Calculated properties

Crystal & Space group & Theory & Calculated G0W0 band gap [eV] \\
\hline
Ga1 O4 V1 & P1̄, #2 & G0W0@r²SCAN & 3.36 \\